Q: What does transition-state theory on rev-vdW-DF2//r2SCAN+rVV10 give for the reaction C4H7O* → C3H7* + CO* at a full inhibitor layer of butanoic acid (bound by nPrCOOH → C4H7O* + O* + ½ H2; 4.0 per nm²) on bare W(110) surface (1.48 nm² cell) (remark: r2SCAN+rVV10 missed its lab check on layers' densities and losses; faster ways of decomposing weren't searched; the product can fall back, so it assumes a further step that takes 1 s; the products may lie far above their lowest places; with estimated vibrations)?
A: The log10 of the net rate per site in s⁻¹ at 150 °C, ignoring competing reactions is -19.2.

Task: estimate the ωB97M-V//r2SCAN+rVV10 result for tris(cyclopentadienyl)lanthanum adsorbed on a-HfO2 slab with 6.7 surface OH per nm² (1.19 nm² cell) (remark: not checked against measurements; one patch of a glass that a learned potential made).
Answer: E_ads of the molecule (negative = bound) -1.75 eV

Task: estimate the optB88-vdW//r2SCAN+rVV10 result for tris(methylcyclopentadienyl)yttrium adsorbed on a full inhibitor layer of butanethiol (bound by BuSH → C4H9S* + ½ H2; 5.6 per nm²), less one molecule per cell, on clean (100)-oriented TiN surface (1.78 nm² cell) (remark: not checked against measurements; its electronic state is in doubt; the reference layer relaxed to a lower form).
Answer: E_ads of the molecule (negative = bound) -0.90 eV

Q: What does r2SCAN+rVV10 give for the reaction C2F3O2* + H2 → CF3COOH + H* at a full inhibitor layer of CF3COOH (bound by CF3COOH → C2O2F3* + ½ H2; 6.3 per nm²) on bare Ru(0001) surface (1.57 nm² cell) (remark: this method missed its lab check on layers' densities and losses)?
A: The transition-state energy relative to the adsorbed state is 0.93 eV, the ETS − E(separated reactants) is 0.31 eV, the ΔE_rxn (separated reactants → adsorbed products) is -0.28 eV, the reaction energy between isolated reactants and isolated products is 0.51 eV and the energy required to desorb the gaseous product is 0.80 eV.

Q: What does r2SCAN+rVV10 give for the reaction OMe* + MoOCl4 → Cl* + MoOCl3(OMe) on low-cristobalite SiO2(101) carrying 4.9 surface-bound OCH3 species per nm² (1.63 nm² cell)?
A: The d(Cl–Si) of the new bond in the product is 2.03 Å.

Task: estimate the transition-state theory on rev-vdW-DF2//r2SCAN+rVV10 result for the reaction Ru(tmm)(CO)3 → Ru(tmm)(CO)2* + CO* (Ru(tmm)(CO)3 = tricarbonyl(trimethylenemethane)ruthenium) at a full inhibitor layer of 1,3-diisopropylimidazol-2-ylidene (bound by IiPr → IiPr*; 1.3 per nm²), less one molecule per cell, on bare Cu(111) surface (1.48 nm² cell, gas at 10 Pa) (remark: not checked against measurements; with estimated vibrations).
Answer: Arrhenius activation energy of the surface reaction starting from the adsorbed state at 250 °C 0.35 eV, log10(k/s⁻¹) from the adsorbed state at 250 °C 9.7, log kb (base 10, backward reaction, s⁻¹) at 250 °C 2.4 and lg(rf / s⁻¹) per site, reverse reaction excluded, T = 250 °C 0.6